Computed values

Compound, Symmetry, Case, Functional, Remark, Result
monoclinic InGaZnO₄ (indium gallium zinc oxide), P2/m, "Hᵢ migration, with its cations ordered, path: the lowest for long-range travel along one line, charge +1", HSE06 hybrid DFT, not checked against measurements, migration energy 0.38 eV
aqueous cleavage of the Si-O bond of Si(CH2SiH3)(OH)2-OSiH3 (a cluster model of a low-k film or a silane's monolayer) by HF with H3O⁺, -, "microsolvated by 3 additional H2O, c(preassociated etchant) = 1 mol/L, associative path", ωB97M-V/C-PCM//B3LYP-D4, "this method missed its lab check; in ωB97M-V/SMD it lies below a neighboring minimum, so is no barrier from that side", "Gibbs energy ΔG of transition state 2 (transfer of hydrogen) relative to the infinitely separated reactants at 25 °C 23.8 kJ/mol; G(TS4) − G(separated reactants) for H transfer at 25 °C 36.7 kJ/mol; free-energy difference at 25 °C (fifth transition state, with Si–O cleavage, minus separated reactants) 42.3 kJ/mol"
gaseous SbH2Me⁺, -, "doublet, cation of: dihydrido(methyl)antimony", ωB97X-D3(BJ), -, zero-point vibrational energy 1.367 eV; lowest harmonic vibrational frequency 116 cm-1; highest harmonic vibrational frequency 3216 cm-1
"thermal ALD of CuAl2 on Al-terminated θ-CuAl2(001) from Cu(P(CH3)3)Cp, then Al(CH3)3, then H2", -, "doses: 10 Pa for 2 s then 100 Pa for 10 s then 100 Pa for 10 s, with 5 s purges", a mean-field microkinetic model on RPBE//rev-vdW-DF2 (worse than guessing on published processes), "this model missed its lab check; the precursor already loosens a ligand as it lands; the model has no sink for the precursor's carbon, so any that stays limits growth; saturation is unsure, as dense layers rebuild the surface; no growth of CuAl2; that may be false, as this functional puts deposition too far uphill", net Al GPC at 100 °C 0.00 atoms/nm²; net Cu GPC at 100 °C 0.00 atoms/nm²
"lone Ag adatom on the bare (010) face of NiSi (space group No. 62 in the Pnma setting, b shortest)", -, surface reaction allowed, RPBE, "the same calculation in r2SCAN+rVV10 missed its lab check; it reacts with the surface, and a lower structure may well be missing; the thin slab distorts; the surface is metastable, as it has a lower form", "adatom binding energy E_b, free-atom reference (positive = bound) 2.17 eV"
amorphous 4:2:3 indium-gallium-zinc oxide, -, "In atom (with a share of the trapped electrons; neighbours O at 2.06, 2.24 and 2.29 Å; H at 2.13 Å; nearest metal In at 2.75 Å; 1.7 Å from the defect) at an O vacancy holding one H (charge -1; as H on metal; the missing O was bonded to 3 In; nearest metals In at 1.7 Å, In at 2.1 Å, In at 2.3 Å, Ga at 3.0 Å and Zn at 3.1 Å)", r2SCAN meta-GGA, "not checked against measurements; a learned potential made the glass; it may ionize in a larger cell; metals trap two of the electrons, and in HSE06 such forms are almost never as stable as charge +1; without the cell's charged background, about 0.2 eV higher per unit of positive charge; with the core hole its sign may differ", "ΔE_B(In 1s, initial state) with respect to the pristine-film In average 0.18 eV; In 1s BE shift (initial state only, same atom, defective minus pristine) 0.50 eV"
amorphous In-Ga-Zn oxide (In:Ga:Zn = 2:2:1), -, "Zn atom (neighbours O at 1.96, 2.01, 2.02, 2.15 and 2.23 Å; nearest metal Ga at 2.89 Å), defect-free, quenched sample 3", r2SCAN meta-GGA, not checked against measurements; a learned potential made the glass, "ΔE_B(Zn 1s, initial state) with respect to the pristine-film Zn average -0.07 eV"
"dissociative (e,2e) reaction of gas-phase CrOCl leading to neutral CrCl and the O⁺ ion", -, -, r2SCAN-D4//ωB97X-D3(BJ), not checked against measurements, minimum energy thermochemically required for the reaction at 0 K 18.92 eV
gaseous GaF3(PMe3), -, name: trifluoro(trimethylphosphine)gallium, r2SCAN-D4//ωB97X-D3(BJ), not checked against measurements, vertical ionization energy 10.08 eV; adiabatic ionization potential (cation consists of loosely bound fragments) 9.00 eV; AEA (anion consists of loosely bound fragments) 0.56 eV; anion vertical detachment energy (anion consists of loosely bound fragments) 3.42 eV
beta-trisilicon tetranitride, -, "complex of a P-on-Si substitution and the O interstitial, charge 0, spin 1/2, about Cs symmetry, nucleus: N with 3 Si at 1.73 Å, 2.8 Å from the atom with the most spin, mean of 2 alike", HSE06 hybrid DFT, -, principal component of A(¹⁴N) with the smallest absolute value 0.29 MHz; intermediate-magnitude principal value of the ¹⁴N hyperfine tensor 0.31 MHz; A(¹⁴N) principal value (largest in magnitude) 3.67 MHz; core spin-polarisation contribution to the ¹⁴N Fermi contact term -0.90 MHz
Σ11(332)[1-10] STGB in bcc Fe, -, -, r2SCAN meta-GGA, r2SCAN probably overstates its magnetism, distance from the center of the largest interstitial hole to the nearest nucleus 1.83 Å
a bilayer of H-WSTe (S-W-Te from the bottom) on WSe2 sliding from AbA BcB to AbA CaC stacking, -, "sites lettered from the bottom, anions in capitals, strained to a common lattice", optB86b-vdW, not checked against measurements; sensitive to the choice of valence shells, interlayer binding energy (in AbA BcB stacking) 25.46 meV/Å²; sliding barrier (out of AbA BcB stacking) 21.03 meV per unit cell; sliding barrier per area (out of AbA BcB stacking) 2.204 meV/Å²; sliding energy barrier from AbA CaC stacking 13.32 meV per unit cell; peak interlayer shear stress (out of AbA BcB stacking) 554 MPa
monoclinic HfO2, P21/c, "P on O's site, on the O site with 3 Hf neighbours at a mean 2.08 Å, net spin 1 μB at charge +6 and 0 μB at charge +5, in a metastable form at charge +5", HISS, "it has rearranged away from the named sites; one charge is never the lowest (negative U); an unsure charge correction; one vibration describes it poorly; the host also self-traps holes; such barriers missed their lab check, and real ones can be far lower", "classical hole trapping barrier from configuration-coordinate potential energy curves, defect charge +5 before capture 0.06 eV; Marcus hole-capture barrier, q = +5 0.03 eV"
O DB (two Hf backbonds) + H near the a-HfO₂/ML-WSe₂ interface, -, "d_int = 1.1 Å (in a-HfO₂, from interface #1)", r2SCAN+rVV10, one site in one model; a lower structure may be missing; not checked against measurements, binding energy (positive if bound) relative to a free H atom (Fermi level at the VBM of monolayer WSe2) 3.65 eV; binding energy (positive if bound) relative to a free H atom (Fermi level at mid-gap of monolayer WSe2) 2.94 eV; binding energy (positive if bound) relative to a free H atom (Fermi level at the CBM of monolayer WSe2) 2.24 eV
surface-bound CHCHCHCHCC on silicon-terminated tetragonal WSi₂(112), -, -, rev-vdW-DF2, this method missed its lab check; the surface itself rearranges, ΔE_f [CH₄(g)/H₂(g) reference] 7.03 eV
amorphous In-Ga-Zn oxide (In:Ga:Zn = 1:1:4), -, "Zn atom (bonded to 4 O; 3.71 Å from the defect) at an O vacancy holding one H (charge -1; as H on metal; the missing O was bonded to 1 Ga and 2 Zn; nearest metals Zn at 1.6 Å, Zn at 1.7 Å, Zn at 2.1 Å, Zn at 2.2 Å and Zn at 3.3 Å)", HSE06 on r2SCAN geometries, "such values missed their lab check; a learned potential made the glass; it may ionize in a larger cell; metals trap two of the electrons, and in HSE06 such forms are almost never as stable as charge +1; includes a lasting rearrangement of the glass", ⁶⁷Zn quadrupole coupling constant (C_Q) -23.5 MHz
clean (111) surface of rhodium, -, "C atom (bonded to O and 2 C, and to Rh of the surface) of intact adsorbed acetone, adsorbate coverage of 1.01 per nm²", r2SCAN on r2SCAN+rVV10 geometries, -, "C Bader charge (ground state) 0.47 e; final-state Bader charge of C, including the core-hole charge -0.49 e; screening electrons gained by the adsorbate with the core hole (Bader count, which overstates charge transfer) 0.88"
the aqueous reaction HCl + Sn(OH)3(OSn(OH)3) → SnCl(OH)3 + Sn(OH)4, -, "undissociated molecules at 1 mol/L in pure water, no explicit solvent", ωB97M-V/SMD//B3LYP-D4, checked against only a few measurements, Gibbs free energy of reaction at 25 °C -66.0 kJ/mol; E_el(products) − E_el(reactants) -51.1 kJ/mol
surface reaction CH₂N_ads → HCN_ads + H_ads on single-crystal Cu(111), -, -, rev-vdW-DF2, not checked against measurements, reaction energy with each species adsorbed separately 0.57 eV
hexagonal InN (indium mononitride), P6₃mc, "Be_In at the inversion domain boundary with the IDB* structure on the (10-10) plane, in the q = -1 charge state", r2SCAN meta-GGA, not checked against measurements, "E_seg at the site nearest the fault plane, negative for binding -0.126 eV"
an isolated pair of neutral Ga and Se atoms, -, "lowest electronic state found, classical scattering by the repulsive part of the potential, Se striking Ga at rest, by laboratory energy", scalar-relativistic r2SCAN, not checked against measurements, nuclear stopping cross section per target atom at a projectile energy of 213 eV 401 eV Å²; nuclear stopping cross section per target atom at a projectile energy of 640 eV 758 eV Å²; nuclear stopping cross section per target atom at a projectile energy of 2133 eV 1430 eV Å²; nuclear stopping cross section per target atom at a projectile energy of 6398 eV 2210 eV Å²
initially clean Al(111) after adsorption of 14.5 H atoms per nm², -, 0.83 nm² surface cell, r2SCAN+rVV10, "a rebuilt layer, which a real surface needn't reach", "mean QTAIM charge of added hydrogen bonded to 2 neighbouring Al, with at least one such neighbour more than 0.6 Å above it -0.84 e; d_avg(H–Al) for introduced H bound to 2 Al (the highest of them more than 0.6 Å above that H) 1.762 Å"
titanium–germanium neutral-atom pair in isolation, -, "lowest-lying state found, measured from the free-atom dissociation limit", scalar-relativistic ωB97M-V, not checked against measurements, pair potential V(r) at r = 1.2 Å 42.15 eV; pair potential V(r) at r = 1.3 Å 26.95 eV; pair potential V(r) at r = 1.4 Å 17.27 eV; pair potential V(r) at r = 1.5 Å 10.87 eV; pair potential V(r) at r = 1.6 Å 6.449 eV; pair potential V(r) at r = 1.8 Å 1.717 eV
amorphous 2:1:1 indium-gallium-zinc oxide, -, "O atom (bonded to 3 In; 3.22 Å from the defect) at an O vacancy (charge +2; the missing O was bonded to 2 In and 1 Zn; nearest metals In at 2.5 Å, In at 2.5 Å, Zn at 2.6 Å, Ga at 2.7 Å and Ga at 3.4 Å)", r2SCAN meta-GGA, such values missed their lab check; a learned potential made the glass, C_Q(¹⁷O) 5.56 MHz; asymmetry parameter η of the electric field gradient tensor 0.83
oxygen vacancy with incorporated nitrogen near the interface between amorphous Al₂O₃ and the amorphous InGa₃Zn₂O₈ beneath it, -, "d_int = 5.2 Å (in a-Al₂O₃, from interface #1)", HSE06 hybrid DFT, one site in one model; this method missed its lab check, thermodynamic transition level ε(+3/+2) relative to the valence band maximum of amorphous InGa₃Zn₂O₈ 1.57 eV; thermodynamic transition level ε(+2/+1) relative to the valence band maximum of amorphous InGa₃Zn₂O₈ 1.67 eV; thermodynamic transition level ε(+2/0) relative to the valence band maximum of amorphous InGa₃Zn₂O₈ 1.73 eV; thermodynamic transition level ε(+1/0) relative to the valence band maximum of amorphous InGa₃Zn₂O₈ 1.80 eV; thermodynamic transition level ε(0/-1) relative to the valence band maximum of amorphous InGa₃Zn₂O₈ 2.24 eV
unimolecular decomposition of PO₂(OH)(g) to PO(OH)(g) and O(g), -, -, r2SCAN-D4//ωB97X-D3(BJ), not checked against measurements, BDE at 0 K 5.12 eV
α-quartz silicon(IV) oxide, P3₂21, "Cu interstitial, charge 0, spin 1/2, about C2 symmetry, nucleus: O with 2 Si at 1.61 to 1.62 Å, 3.35 Å from the atom with the most spin, mean of 2 alike", DD-PBE0 on HSE06 geometries, this charge is never the stable one, isotropic ¹⁷O hyperfine constant A_iso -6.08 MHz; ¹⁷O anisotropic hfi parameter (A∥ − a)/2 -0.73 MHz; C_Q(¹⁷O) -5.57 MHz; N↑ − N↓ in the atom's Voronoi cell 0.010 electrons
sinoite (disilicon dinitride oxide), -, "N vacancy, charge -1, atom: Si with 1 O at 1.68 Å, 2 N at 1.84 to 1.93 Å and 2 Si at 2.45 to 2.46 Å, 1.2 Å from the defect", r2SCAN meta-GGA, the vacancy's electrons may be shared out unevenly, net Bader charge on Si in the ground state 2.40 e; defect-induced change in the Bader charge on silicon -0.73 e
"one Fe atom on suspended single-layer 1T-ZrS₂ with a closest-spaced pair of V_S, one per face", -, transition state for permeation through the layer, r2SCAN+rVV10, -, out-of-plane distance from the centre plane of the sheet 0.00 Å; q_Bader(Fe) 0.08 e; nearest-neighbor Fe–S distance 2.21 Å; nearest-neighbor Fe–Zr distance 2.58 Å; structural deformation energy of the sheet 0.93 eV
aqueous cleavage of the B-O bond of [B(OH)F2-OSiH3]⁻ (a cluster model of borosilicate glass) by HF, -, "3 more waters included explicitly, 1 mol dm⁻³ etchant, proceeds dissociatively", r2SCAN-D4/SMD//B3LYP-D4, "this method missed its lab check; no saddle was found, so a constrained structure stands in for it", Gibbs free energy of TS2 (B–F bond formation) relative to the separated reactants at 25 °C 65.1 kJ/mol
gaseous BH(NHMe)2, -, name: bis(methylamino)borane, ωB97X-D3(BJ), -, distance from the boron centre to a ligand hydrogen atom 1.203 Å; distance from the boron centre to a ligand nitrogen atom 1.415 Å; bond angle ∠(H–B–N) 119 °; ∠N–B–N 122 °
gas-phase dissociative electron attachment e⁻ + ReO(NMe2) → Re(NMe2)⁻ + O, -, -, ωB97M-V//ωB97X-D3(BJ), not checked against measurements, minimum energy thermochemically required for the reaction at 0 K 6.10 eV